{"compound": "Ba2AgIn2", "space_group": "No. 12", "method": "r2SCAN meta-GGA", "unscreened plasma energy of free electrons [eV]": 2.22, "least unscreened plasma energy over polarisations [eV]": 1.78, "lowest plasmon [eV]": 9.25, "plasmonic quality −ε1/ε2 at 633 nm": 0.05, "sunlight absorbed by an opaque piece [%]": 45, "daylight through a 10 nm film [%]": 25}
{"compound": "Y4RuIr3", "space_group": "I4/mmm", "method": "r2SCAN meta-GGA", "unscreened plasma energy of free electrons [eV]": 4.92, "least unscreened plasma energy over polarisations [eV]": 4.85, "lowest plasmon [eV]": 11.18, "plasmonic quality −ε1/ε2 at 633 nm": 0.70, "sunlight absorbed by an opaque piece [%]": 37, "daylight through a 10 nm film [%]": 45}